{"compound": "rhombohedral TaLi2SbO6", "space_group": "No. 146", "system": "(11-20) plane strained biaxially by +1.2%", "method": "SevenNet-0 (machine-learned potential)", "energy relative to the unstrained cell [meV/atom]": 2.704, "mean in-plane stress, positive in tension [GPa]": 3.297}